Calculated properties

| crystal | case | method | remark | result |
|---|---|---|---|---|
| oxygen-vacancy–chlorine complex near the interface of m-HfO2(001) grown on a-SiO2 | at a depth of 0.2 Å in monoclinic HfO2 from interface 1 | HSE | one site in one model; the defect moves or rebonds away from this site; includes a wider rearrangement of the stack; its depth differs with its charge; not checked against measurements | energy gain on capture of a free Cl atom (positive if bound) without change of the charge state +1 4.75 eV; energy gain on capture of a free Cl atom (positive if bound) without change of the charge state 0 2.61 eV; energy gain on capture of a free Cl atom (positive if bound) without change of the charge state -1 3.97 eV; binding energy (positive if bound) relative to a free Cl atom (Fermi level at the VBM of monoclinic HfO2) -1.66 eV; binding energy (positive if bound) relative to a free Cl atom (Fermi level at mid-gap of monoclinic HfO2) 1.18 eV; binding energy (positive if bound) relative to a free Cl atom (Fermi level at the CBM of monoclinic HfO2) 3.86 eV |
| a Ga dangling bond (backed by two As and one O) with added Cl near the interface of Al2O3 on Ga-terminated GaAs(001) | 0.7 Å into the GaAs from interface 1, the upper cation-terminated (001) face of GaAs against Al2O3 | HSE | one site in one model; the site was built around H, so may be tight; a lower structure may be missing; the passivant also bonds to other atoms; not checked against measurements | energy gain on capture of a free Cl atom (positive if bound) without change of the charge state 0 3.50 eV; E_bind(Cl) (relative to the isolated atom, εF at the VBM of GaAs, positive if exothermic) 2.35 eV; energy released on binding a free Cl atom with the Fermi level in the middle of the GaAs band gap 2.98 eV; E_bind(Cl) (isolated-atom reference, exothermic positive, EF = E_CBM of GaAs) 3.37 eV |
| a regular As-As bond with added Cl near the interface of Al2O3 on As-terminated In0.5Ga0.5As(001) | 1.2 Å into the In0.5Ga0.5As from interface 1, the upper As-terminated (001) face of In0.5Ga0.5As against Al2O3 | HSE | one site in one model; the passivant doesn't stay bonded at the defect; includes a wider rearrangement of the stack; not checked against measurements | energy gain on capture of a free Cl atom (positive if bound) without change of the charge state 0 2.86 eV; E_bind(Cl) (relative to the isolated atom, εF at the VBM of In0.5Ga0.5As, positive if exothermic) 2.86 eV; energy released on binding a free Cl atom with the Fermi level in the middle of the In0.5Ga0.5As band gap 3.00 eV; E_bind(Cl) (isolated-atom reference, exothermic positive, EF = E_CBM of In0.5Ga0.5As) 3.26 eV |
| Si dangling bond (backed by one Ge, one O and one Si) with added Cl near the interface of SiO2 on Si0.5Ge0.5(001) strained to Si | 0.7 angstroms inside the Si0.5Ge0.5 from interface 2 | HSE | one site in one model; the site was built around H, so may be tight; a lower structure may be missing; not checked against measurements | energy gain on capture of a free Cl atom (positive if bound) without change of the charge state 0 2.63 eV; E_bind(Cl) (relative to the isolated atom, εF at the VBM of Si0.5Ge0.5, positive if exothermic) 2.52 eV; energy released on binding a free Cl atom with the Fermi level in the middle of the Si0.5Ge0.5 band gap 2.63 eV; E_bind(Cl) (isolated-atom reference, exothermic positive, EF = E_CBM of Si0.5Ge0.5) 2.63 eV |
| Ge dangling bond backed by Si_2Ge, with added Cl, in the interface region of SiO2 on a strain-relaxed Si0.25Ge0.75(001) substrate | 0.9 angstroms inside the Si0.25Ge0.75 from interface 1 | r²SCAN | one site in one model; the site was built around H, so may be tight; a lower structure may be missing; not checked against measurements | energy gain on capture of a free Cl atom (positive if bound) without change of the charge state 0 3.57 eV; E_bind(Cl) (relative to the isolated atom, εF at the VBM of Si0.25Ge0.75, positive if exothermic) 3.57 eV; energy released on binding a free Cl atom with the Fermi level in the middle of the Si0.25Ge0.75 band gap 3.35 eV; E_bind(Cl) (isolated-atom reference, exothermic positive, EF = E_CBM of Si0.25Ge0.75) 3.11 eV |